Crystal	Symmetry	System	lab value	Method	Remark	Result
MnTlOF3	P21	-	-	PBE+U	-	maximum atom-resolved spin moment 4.290 μB
YInAl2N4	Cm	-	-	WC	-	calculated E_gap 1.69 eV
Sr3ZrTi2O9	P4/mmm	+2.4% biaxial strain in the (001) plane, other dimensions held	-	DFT-PBE	-	avg. NN distance rNN 2.170 Å; shortest bond length from O to its first coordination sphere 1.923 Å; d_max from O to its first coordination shell 2.131 Å
GeSiO4	Fmmm	pressurized to 16 GPa	-	HSE06@PBE	-	calculated lowest direct bandgap 6.602 eV
CdCoO2	Pbam	-	-	PBE+U	-	mean atomic volume 13.2 Å³/atom
thortveitite-type YDS	-	-0.5% [001] uniaxial strain	-	DFT-PBE	-	E(ε) − E(0) 0.138 meV per atom; uniaxial tensile stress (negative in compression) -0.600 GPa
Cs2SiBrI5	I4mm	-	-	DFT-r2SCAN	-	E_f -1.18 eV per atom
GeSi7	P-43m	-	-	GFN1-xTB (tight binding)	without LO-TO splitting	highest optical phonon frequency at Γ 439 cm⁻¹
SnGeTe2	Pm	-	-	DFT (LDA)	-	calculated E_gap 0.00 eV
B6N5As	Cm	pressurized to 4 GPa	-	DFT-PBEsol	-	mean atomic volume 7.0 Å³/atom
TiPdSi2	Pmc21	+1.5% biaxial strain in the (001) plane	-	DFT-PBEsol	-	length of lattice vector a 3.787 Å; length of lattice vector b 4.829 Å; lattice constant c 6.392 Å; density ρ 5.979 g/cm³; avg. NN distance rNN 2.463 Å; shortest bond length from Si to its first coordination sphere 2.456 Å
YSc2N3	P-3m1	-	-	PET-MAD-S 1.6+D3(BJ) (machine-learned potential)	-	bulk elastic modulus 176 GPa
ScAlN2	P4/mmm	+2% biaxial strain in the (001) plane	-	DFT-PBE	doubtful	lowest zone-center optical phonon frequency (negative if imaginary) -95.73 cm⁻¹; average high-frequency dielectric constant 8.943
dimanganese arsenide	P-62m	fixed Mn2P cell	-	optB86b-vdW	-	calculated E_gap 0.00 eV
C40 niobium disilicide	P6422	(0001)-plane biaxial strain: -2.4%	unstrained NbSi2 (CrSi2 type (C40), P6222): a = 4.785, c = 6.576 Å (X-ray diffraction); unstrained NbSi2 (hexagonal, P6222): density 5.7 g/cm³ (298 K)	DFT-r2SCAN	-	length of lattice vector a 4.678 Å; lattice constant c 6.630 Å; density ρ 5.909 g/cm³; avg. NN distance rNN 2.576 Å; shortest bond length from Si to its first coordination sphere 2.560 Å; d_max from Si to its first coordination shell 3.291 Å
Sn4Ge9Si3	Cm	(100)-plane biaxial strain: -1%	-	MACE-MPA-0 (machine-learned potential)	-	E(ε) − E(0) 1.939 meV per atom; average of the two in-plane principal stresses (tension taken as positive) -1.238 GPa
griceite (lithium fluoride)	-	-	band gap 14.2 eV	HSE06@PBE	-	calculated E_gap 11.63 eV
Mn4V2O9	P-3c1	-	-	PBE+U	-	E_f -2.20 eV per atom
YCoNi4	Cmmm	-	-	MACE-MPA-0 (machine-learned potential)	-	mean atomic volume 13.7 Å³/atom
TaMo5N6	C2/m	-	-	DFT-PBE	-	mean atomic volume 10.3 Å³/atom
MnCoNi6	Pmm2	-	-	MACE-MPA-0 (machine-learned potential)	-	G_VRH 82.85 GPa; Hill Young's modulus EH 216.4 GPa
Cd2Zn3SeTe4	R3m	-0.8% [1-100] uniaxial strain	-	Stillinger-Weber (force field)	-	mean atomic volume 29.2 Å³/atom
L21 Ni2CuSn	-	-2.4% [111] uniaxial strain	-	PET-MAD-S 1.6 (machine-learned potential)	-	E(ε) − E(0) 6.013 meV per atom; uniaxial tensile stress (negative in compression) -6.490 GPa
Ni3As4O14	P-1	-	-	PBE+U	-	E_f -1.43 eV per atom